First-principles data

the H3PO4-aided reaction of Si(NH2)2F-NH2 (SiN cluster model) with liquid water to break the Si-N bond (3 further explicit waters, etchant at 1 mol/L, associative path) was studied in PBE0-D3(BJ)/SMD//B3LYP-D4 (remark: this method missed its lab check), where its ΔG(separated reactants → TS3) at 25 °C with 2 H transfers in TS3 equals -47.5 kJ mol⁻¹, its Gibbs free energy of the fourth intermediate (adduct) relative to the separated reactants at 25 °C equals -52.1 kJ mol⁻¹, its Gibbs energy of the fourth transition state relative to the separated reactants (Si-O forms and H transfer, 25 °C) equals -23.7 kJ/mol, its Gibbs free energy of the fifth intermediate (adduct) relative to the separated reactants at 25 °C equals -105.3 kJ mol⁻¹, its Gibbs energy at 25 °C of the fifth transition state, in which the silicon–nitrogen bond breaks, measured from the separate reactants equals -61.4 kJ mol⁻¹ and its G(product complex) − G(separated reactants) at 25 °C equals -110.0 kJ mol⁻¹. Within PBEsol on r²SCAN+rVV10 geometries, a PbTiO3(001) thin-film capacitor (polar tetragonal P4mm phase) with Co-terminated CoAl(001) electrodes at zero bias (short circuit) (17 cation planes thick, ending in TiO2, CsCl-type CoAl strained to fit the film, abrupt single-domain model) (remark: not checked against measurements; carriers spilled into the film in r2SCAN+rVV10, so barriers and fields reflect a pinned band edge, not the interface) is found to have an out-of-plane E-field in the film (negative if depolarizing) of -3.1 MV/cm. The initial uptake of bis(ethylcyclopentadienyl)ruthenium after the inhibitor pyridine (100 Pa; a full layer wherever it stays) on clean (100) face of TiN versus amorphous Si3N4 carrying 4.3 NH2 and 4.3 NH groups per square nanometer (precursor at 10 Pa) was studied in transition-state theory on rev-vdW-DF2//r²SCAN+rVV10 (no better than guessing on published processes) (remark: this method missed its lab check on sticking probabilities; first steps on ideal surfaces, not a film's selectivity; one patch of a glass that a learned potential made; the slab has a lower form; this approach missed its lab check on selectivity; uptake on Si3N4 is rough; uptake on TiN(100) may be too low), where its log₁₀ of the uptake selectivity ratio, TiN(100) over Si3N4, at 150 °C equals -75.4, its log₁₀ of the uptake selectivity ratio, TiN(100) over Si3N4, at 250 °C equals -60.9 and its log₁₀ of the uptake selectivity ratio, TiN(100) over Si3N4, at 350 °C equals -51.0. Within DFT (r2SCAN), the Ga-H pair (Ga(Si)–H(i)) in Si (in its lowest form at each charge) is found to have a defect relaxation volume for q = 0 of 11.4 Å3, a biaxial strain coefficient of the defect formation energy ((001) plane, tensile positive), lowest value over all orientations, charge state 0 of -89 meV/%, a largest (most positive or least negative) strain derivative of the formation energy among defect orientations, (001) biaxial tension, q = 0 of -83 meV/%, a minimum ∂E_form/∂ε over orientations, uniaxial tension along [110] with lateral relaxation, charge state 0 of -54 meV/% and a rate of change of the formation energy with uniaxial-stress tensile strain along [110], q = 0, highest value over orientations of -30 meV/%. Within B2GP-PLYP-D3(BJ)//ωB97X-D3(BJ), the electron-induced dipolar dissociation of gaseous SiHBrI into I⁻ and SiHBr⁺ (remark: not checked against measurements) is found to have a 0 K thermochemical limit for the reaction of 7.93 eV. Within HSE06-D3(BJ)//r²SCAN+rVV10 with a ωB97M-V cluster correction, the etch step (*Ge)(*Si)Si(OH)2 + H2O(g) → (*Ge)Si(OH)3 + *SiH (H2O breaking the Si-Si back bond; once the site has reacted with 1 H2O) on Si0.5Ge0.5(100)-(2×1), with one H on each dimer atom (at the Si that starts bonded to O at 1.64, O at 1.65, Si at 2.36 and Ge at 2.41 Å, whose 2.36 Å bond breaks, 1.22 nm² cell) (remark: not checked against measurements; one random arrangement of the alloy) is found to have a reactant adsorption energy (negative if bound) of -0.44 eV and an energy change on forming the product from the separated reactants of -1.02 eV. The band of the rock of NH2 bonded to Al (6 modes per cell) on AlN(10-10) with NH2 and H coadsorbed one per site on all first-layer Al and N atoms respectively (0.9 nm² cell) was studied in r²SCAN+rVV10, where its intensity-weighted average harmonic wavenumber equals 731 cm-1 and its harmonic freq. (deuterated, H → D) equals 551 cm-1. Within PBE0-D3(BJ)/SMD//B3LYP-D4, the H3PO4-assisted hydrolysis of the Si–N bond of Si(NH2)2-NH in the Si(NH2)2NH(SiH2NH) ring (a silicon nitride cluster model) in aqueous solution (3 further explicit waters, etchant at 1 mol/L, a second alternative to the lowest path found, associative path) (remark: this method missed its lab check; ωB97M-V's Si-N barriers are far below those from measured etch rates) is found to have a ΔG‡ at 25 °C (maximum rise in G from the reactants or any prior minimum) of 31.4 kJ mol⁻¹.